At the ωB97M-V//ωB97X-D3(BJ) level, gaseous SiBr (name: bromosilylidyne radical) shows a Si 3p share of the orbital emptied by vertical ionization of 85 %, a Br 4p share of the orbital emptied by vertical ionization of 12 % and a root-mean-square radius of the orbital emptied by vertical ionization of 1.8 Å.
At the DFT-PBEsol level, diffusion of the Co self-interstitial along the coincidence interface of B20 CoSi(001) with TiN(001) (matched at 4:9 surface cells, rotated by 0°, TiN strained by -2.4% and -2.4%) (remark: the same calculation in r2SCAN missed its lab check; an idealized interface; not relaxed in its magnetic state; the interface was relaxed in a higher electronic state) shows a segregation energy from the same defect in bulk CoSi (negative if bound) of -4.72 eV.
According to DFT (r2SCAN), the inversion domain boundary of the type IDB* on (10-10) in zinc(II) oxide (P6_3mc) (under 2% compressive biaxial strain in the plane) has an expansion normal to the fault of 0.064 Å.
At the DFT (r2SCAN) level, W migration by the vacancy mechanism in IrO2 (P42/mnm) (on Ir's site, paired with a vacancy of Ir) shows a Bader charge of W (at the transition state) of 3.02 e, a magnetic moment of W (at the transition state) of 0.01 μB, a relaxation volume (at the transition state) of 1.5 Å³ and a shortest W-O distance (at the transition state) of 1.82 Å.
According to r2SCAN+rVV10, initially bare Si0.5Ge0.5(100), with buckled dimers (p(2×2)), after adsorbing 8.2 Br per nm² (1.23 nm² cell) (remark: a rebuilt layer, which a real surface needn't reach; one random arrangement of the alloy) has a number of broken back bonds in the cell of 6.
At the a collision-limit estimate on PBE0-D3(BJ) level, the gas-phase reaction AuCl(OH2) → AuCl + H2O (remark: not checked against measurements) shows a log10 of an upper bound on the high-pressure rate constant in s⁻¹ (200 °C) of 4.6, a log10 of an upper bound on the high-pressure rate constant in s⁻¹ (300 °C) of 6.7 and a log10 of an upper bound on the high-pressure rate constant in s⁻¹ (400 °C) of 8.1.
At the HSE06 on r2SCAN geometries level, a Ga atom (bonded to 5 O at 1.84 to 2.27 Å) in amorphous In-Ga oxide (In:Ga = 1:2) (defect-free, quenched sample 1) (remark: such values missed their lab check; a learned potential made the glass) shows a quadrupole coupling C_Q of ⁷¹Ga of 16.5 MHz.
According to HISS, N on O's site in amorphous In-Ga-Zn oxide (In:Ga:Zn = 1:1:2) (at an O site originally bonded to Ga at 1.83 Å, Zn at 1.95 Å, Zn at 1.97 Å, Zn at 2.05 Å, Fermi level at the conduction band minimum, against ½N2 and ½O2) (remark: a learned potential made the glass; not checked against measurements, and a related check on crystals missed; one site in one model) has a formation energy (charge +1) of 7.29 eV and a formation energy (charge -1) of 3.54 eV.
At the r2SCAN+rVV10 level, an isolated slab with 3 metal-atom layers built from bulk P21/c Hf0.5Zr0.5O2 in the (101) orientation (Hf and Zr in alternate planes, bare) (remark: not checked against measurements; the film left that phase as it relaxed, and what it became depends on the search) shows a spacing between cation layers 1 and 2 (counted from the face with the higher vacuum level) of 1.180 Å and a spacing between cation layers 2 and 3 (counted from the face with the higher vacuum level) of 1.199 Å.
According to PBE0-D3(BJ)/SMD//B3LYP-D4, Si–O bond cleavage in Si(OH)2F-OSiH3 (a cluster model of SiO2) by NH3 in aqueous solution (3 further explicit waters, etchant at 1 mol/L, associative path) (remark: this method missed its lab check) has a Gibbs energy of the third intermediate relative to the separated reactants (adduct, 25 °C) of 84.5 kJ/mol, a Gibbs energy of the fourth transition state relative to the separated reactants (Si-O breaks, 25 °C) of 90.2 kJ/mol and a Gibbs energy of the product complex relative to the separated reactants (25 °C) of 28.6 kJ/mol.
At the one-shot HSE06 on r2SCAN+rVV10 orbitals and geometries level, a t-ZrO2 (110) slab in vacuum (P42/nmc, 4 cation layers) (indexed on a 3.6 × 3.6 × 5.2 Å cell, with 2 H2O taken up on each face per 26 Å² cell) (remark: the same calculation in r2SCAN+rVV10 missed its lab check) shows a surface energy (mean of both faces, relative to the crystal and free H2O at 0 K) of -0.1 J/m2.
At the B3LYP-D4/C-PCM level, the first transition state in the aqueous cleavage of the Si-O bond of Si(CH3)2-O in the ring Si(CH3)2O(SiH2O)2 (a cluster model of a low-k organosilicate) by F⁻ (3 further explicit waters, etchant at 1 mol/L, associative path; at this point: Si-F forms) shows a Si-O distance (bond to the leaving group) of 1.681 Å, a magnitude of the imaginary frequency of 96 cm-1, a Si-F distance (forming bond) of 2.142 Å and an angle between the forming bond and the bond to the leaving group of 81 degrees.